DFT results

Pb5Se2Te3 [Immm], (100) surface, 8.9 Å film; r²SCAN (remark: doubtful: the cells may differ in a second way, such as a distortion that only some of them made, so their differences needn't come from the stated change); ionisation energy: 4.77 eV
AgInSeTe [Cc, no. 9], (0 1 0)-oriented surface, film thickness 8.8 Å; r²SCAN; ionisation energy: 5.59 eV
ordered BiSbS1.5Te1.5 [Pm, no. 6], sheet, 1-layer slab; r2SCAN+D3(BJ); ionisation energy: 5.43 eV
Y2GeCl2, sheet; vdW-DF3-opt1; ionisation energy: 4.55 eV
Hg3S2Se [P3m1, no. 156], (11-20)-oriented surface, film thickness 4.2 Å; r2SCAN+D4; ionisation energy: 5.65 eV
Ga2SiSe [I-42d, no. 122], (1 1 0)-oriented surface, film thickness 6.0 Å; r2SCAN+rVV10; ionisation energy: 5.22 eV
beryllium diphosphide (BeP2) [C2/c, no. 15], (0 0 1)-oriented surface, film thickness 7.5 Å; GGA-PBEsol; ionisation energy: 4.36 eV
bismuth orthovanadate (BiVO4) [C2, no. 5], (1 0 0)-oriented surface, film thickness 9.5 Å; HSE; ionisation energy: 8.27 eV
KMg2Cd2As3 [R-3m, no. 166], (11-20)-oriented surface, film thickness 11.0 Å; HSE; ionisation energy: 4.71 eV
NaMoF6 [Fm-3m], (001) surface, 4.2 Å film; GGA-PBEsol; ionisation energy: 5.24 eV
CsAuF6 [R-3], (11-20) surface, 11.9 Å film; HISS; ionisation energy: 11.41 eV
Na3BrI2 [I4/mmm, no. 139], (1 1 0)-oriented surface, film thickness 12.6 Å; GGA-PBEsol; ionisation energy: 6.06 eV
Na3ScBr6 [P-31c, no. 163], (0001)-oriented surface, film thickness 19.4 Å; GGA-PBEsol; ionisation energy: 7.53 eV
Be2SeTe [I-42d], (110) surface, 7.6 Å film; HSE03; ionisation energy: 6.07 eV
TeSe [P2_12_12_1, no. 19], (0 0 1)-oriented surface, film thickness 5.6 Å; GGA-PBEsol; ionisation energy: 4.58 eV
titanium dibromide (TiBr2) [C2/m, no. 12], sheet, 2-layer; r2SCAN+D3(BJ); ionisation energy: 4.50 eV
lithium peroxide (LiO) [Pnma, no. 62], (1 1 0)-oriented surface, film thickness 7.9 Å; HSE12s; ionisation energy: 5.95 eV
Ca3SeC3 [P-6m2, no. 187], (11-20)-oriented surface, film thickness 6.1 Å; sX-LDA; ionisation energy: 3.41 eV
PdTl2Br2Cl4 [I4/mmm, no. 139], (1 0 0)-oriented surface, film thickness 10.4 Å; HSE; ionisation energy: 7.68 eV
ordered Mg0.2Zn0.8O [Immm, no. 71], (0 1 0)-oriented surface, film thickness 4.3 Å; r2SCAN+D3(BJ); ionisation energy: 5.13 eV
K3CrH6 [Fm-3m, no. 225], (1 1 0)-oriented surface, film thickness 8.9 Å; HSE; ionisation energy: 5.21 eV
scheelite-type KTcO4 [I41/a], (001) surface, 6.3 Å film; HSE; ionisation energy: 8.69 eV
KGaSe2 [C2/c, no. 15], (0 0 1)-oriented surface, film thickness 16.1 Å; r²SCAN; ionisation energy: 5.59 eV
K2AgAuS2 [C2/m, no. 12], (0 1 0)-oriented surface, film thickness 6.3 Å; HSE; ionisation energy: 5.35 eV
ordered GaAs0.8Sb0.2 [I-4m2, no. 119], (1 0 0)-oriented surface, film thickness 6.1 Å; HISS; ionisation energy: 5.30 eV
Cs2TlAs [P21/m], (010) surface, 5.0 Å film; WC; ionisation energy: 1.51 eV
In2TiF6 [C2/m, no. 12], (0 1 0)-oriented surface, film thickness 11.3 Å; r²SCAN; ionisation energy: 6.32 eV
YIr2O6 [P-31m, no. 162], (11-20)-oriented surface, film thickness 5.2 Å; r²SCAN (remark: not the ground state); ionisation energy: 5.74 eV
TlMnSbI6 [P312], (11-20) surface, 3.8 Å film; HISS; ionisation energy: 6.59 eV
V2AuS4 [Imm2, no. 44], (1 1 0)-oriented surface, film thickness 12.3 Å; r²SCAN; ionisation energy: 4.84 eV
NaLiTe [Pnma, no. 62], (0 1 0)-oriented surface, film thickness 6.8 Å; GAM; ionisation energy: 4.54 eV
imiterite (Ag2HgS2), (0 1 0)-oriented surface, film thickness 7.9 Å; r²SCAN; ionisation energy: 5.42 eV